Calculated properties

Formula	Case	Method	Remark	Result
corundum (Al₂O₃)	S(O) defect, 1 × 10²⁰ neutral defects per cubic centimeter	PBEsol (partly with r2SCAN force constants) + T-matrix and Boltzmann transport	the same calculation in r2SCAN missed its lab check	average inverse phonon lifetime due to defects at 2 THz 0.33 ns⁻¹; average inverse phonon lifetime due to defects at 3 THz 2.0 ns⁻¹; average inverse phonon lifetime due to defects at 4 THz 8.0 ns⁻¹; average inverse phonon lifetime due to defects at 6 THz 130 ns⁻¹; average inverse phonon lifetime due to defects at 8 THz 150 ns⁻¹; average inverse phonon lifetime due to defects at 12 THz 160 ns⁻¹
HF/anatase-TiO₂(101) (coverage 7.8 nm⁻², clean starting surface)	1.16 nm² slab cell	r2SCAN+rVV10	a rebuilt layer, which a real surface needn't reach	mean net Bader charge before modification, lifted surface O atoms bonded to 2 added H atoms -1.04 e; final mean Bader charge on lifted surface O with 2 bonds to added H -1.21 e
clean Mo(110) vs. amorphous SiO₂ with 4.1 OH/nm²	initial uptake of MoCl5 after the inhibitor pivalic acid (100 Pa; a layer with a one-molecule gap in each cell wherever it stays), precursor pressure at the surface 10 Pa	transition-state theory on r2SCAN+rVV10 (no better than guessing on published processes)	this method missed its lab check on sticking probabilities; first steps on ideal surfaces, not a film's selectivity; one patch of a glass that a learned potential made; the slab has a lower form; this approach missed its lab check on selectivity	log10(R_Mo(110)/R_SiO₂) for uptake at 250 °C 4.9
Bi-site In in free-standing BiOCl single layer	-	dielectric-dependent range-separated hybrid r2SCAN	no stable state was found at the charge between them; such values missed their lab check	transition level ε(2+/0) measured from the VBM 0.75 eV; transition level ε(2+/0) measured down from the CBM 4.18 eV; CTL (+2/0) w.r.t. vacuum -8.05 eV
gaseous Rh(C4H6)	name: (butadiene)rhodium	ωB97X-D3(BJ)	-	energy of zero-point vibrations 2.373 eV
a-MoO₃ with 4.1 OH/nm² (Mo native oxide model)	reaction Mo(CO)6 → Mo(CO)5* + CO, 1.46 nm² slab cell, gas phase at 10 Pa	transition-state theory on HSE06-D3(BJ)//r2SCAN+rVV10	r2SCAN+rVV10 missed its lab check on sticking probabilities; from a constrained structure, not a true saddle; one patch of a glass that a learned potential made; with estimated vibrations	Arrhenius activation energy Ea with the adsorbed state as initial state, T = 250 °C 1.50 eV; log10 of the first-order rate constant for reaction of the adsorbed species, in s⁻¹, at 250 °C -1.7; log10 of the reaction probability per impingement at T = 250 °C -13.2
clean monoclinic WO₃(001)	ordered monolayer of the amine C18H39N (R-NH2 → RNH2*, R = octadecyl), surface density 1.84 molecules per nm², 1 in each cell	rev-vdW-DF2	this kind of calculation missed its lab check; such changes were mostly too negative	WF shift vs. uncoated substrate (flat-band vacuum-level step) -1.29 eV
low-density a-InGaZnO₄ (ρ = 4.75 g/cm³)	O atom (bonded to 1 In, 1 Ga and 1 Zn; 2.72 Å from the defect) at an O vacancy (charge 0; the missing O was bonded to 2 In, 1 Ga and 1 Zn; nearest metals Zn at 1.8 Å, Ga at 1.9 Å, In at 2.6 Å, In at 2.6 Å and Ga at 3.3 Å)	HSE06 on r2SCAN geometries	such values missed their lab check; a learned potential made the glass; the sign means little, as η is near 1	oxygen-17 quadrupolar coupling C_Q 4.24 MHz